Simulation summary

Within HSE06, the F_O–B_Si complex in sinoite (N2OSi2) (charge -1, spin 1/2, about C1 symmetry, nucleus: F with 1 Si at 1.69 Å, part of the defect, 1.69 Å from the atom with the most spin) (remark: this charge is never the stable one; in a test radical the isotropic part was over 25% off the all-electron value) is found to have a ¹⁹F principal hyperfine coupling constant (smallest in magnitude) of 428 MHz, a ¹⁹F hyperfine A-tensor eigenvalue with the second-largest absolute value of 441 MHz, a ¹⁹F principal hyperfine coupling constant (largest in magnitude) of 960 MHz and a core contribution to the ¹⁹F Fermi-contact hyperfine coupling of -111 MHz. The F_i–S_C complex in 4H-CSi (4H polytype, charge 0, spin 1/2, on the hexagonal site of C, about Cs symmetry, nucleus: F with 3 Si at 1.88 to 1.95 Å, part of the defect, 4.38 Å from the atom with the most spin) was studied in HSE06 (remark: probably depends on the cell's size; in a test radical the isotropic part was over 25% off the all-electron value), where its ¹⁹F principal hyperfine coupling constant (smallest in magnitude) equals 1.05 MHz, its ¹⁹F hyperfine A-tensor eigenvalue with the second-largest absolute value equals 1.37 MHz, its ¹⁹F principal hyperfine coupling constant (largest in magnitude) equals 10.2 MHz and its core contribution to the ¹⁹F Fermi-contact hyperfine coupling equals -1.60 MHz.